Simulation summary

DFT-r2SCAN gives monoclinic AlGaB<sub>2</sub>N<sub>4</sub> (Pm, no. 6) (biaxial ε<sub>∥</sub> = -1.5%, (010) plane) a theoretical bandgap energy of 4.60 eV. EAM (force field) gives orthorhombic Pd<sub>6</sub>TiZr<sub>2</sub>Mg<sub>3</sub> (Immm, no. 71) a B<sub>0</sub> of 139 GPa. optB86b-vdW gives monoclinic Ga<sub>2</sub>InBSb<sub>3</sub>P (Cm, no. 8) (remark: doubtful: it includes the strain energy of another functional's geometry) a formation energy of 0.11 eV atom⁻¹. r2SCAN+rVV10 predicts that trigonal Au<sub>2</sub>LaCaAs<sub>2</sub> (P-3m1, no. 164) has a density of electronic states g(E) within roughly 0.2 eV on either side of the Fermi level of 0.362 states/eV per atom. AM05 predicts that rhombohedral InGa<sub>4</sub>AsBi<sub>4</sub> (R3m, no. 160) has a density of electronic states g(E) within roughly 0.2 eV on either side of the Fermi level of 0.148 states/eV per atom. DFT-r2SCAN gives orthorhombic Al<sub>2</sub>TiSi (Cmcm, no. 63) (in the ZrAl<sub>2</sub>Si lattice) a density of electronic states g(E) within roughly 0.2 eV on either side of the Fermi level of 0.308 states/eV per atom. PET-OMat-S (machine-learned potential) predicts that orthorhombic GaCo<sub>3</sub>Mn<sub>2</sub> (Cmmm, no. 65) (remark: without LO-TO splitting) has an ω<sub>max</sub>(Γ) of 280 cm-1. PBEsol+D3(BJ) predicts that Hg3SbI3 (Pm) has a minimum optical phonon frequency ω<sub>min</sub> at the Γ point (imaginary modes negative) of 16.67 cm-1. MACE-MPA-0 (machine-learned potential) gives cubic InPtZrLi (F-43m, no. 216) (biaxial ε<sub>∥</sub> = +1%, (001) plane) a volume of 17.6 Å³/atom. DD-r2SCANH gives monoclinic Bi<sub>2</sub>SrBaS<sub>5</sub> (Cm, no. 8) a theoretical bandgap energy of 2.21 eV. MACE-MPA-0+D3(BJ) (machine-learned potential) predicts that Y2SeSCl2 (Pmm2) has a volume of 27.3 Å³/atom. DFT-PBEsol predicts that monoclinic Cu<sub>10</sub>NiCo (C2/m, no. 12) has a formation energy of 0.06 eV atom⁻¹. DFT (LDA) predicts that trigonal HgLiCsF<sub>6</sub> (P312, no. 149) has a volume of 17.1 Å³/atom. PET-OMat-S (machine-learned potential) gives tetragonal Ga<sub>2</sub>MgTe<sub>4</sub> (P-42m, no. 111) a minimum optical phonon frequency ω<sub>min</sub> at the Γ point (imaginary modes negative) of 54.13 cm-1. PBEsol+SOC predicts that triclinic GaScZnSe<sub>3</sub>Te (P1, no. 1) has a theoretical bandgap energy of 1.47 eV. DFT-HSE06 predicts that hexagonal Ag<sub>2</sub>Sr<sub>2</sub>PAs (P-6m2, no. 187) (pressure: 2 GPa) has a ΔV/V of -3.471 %.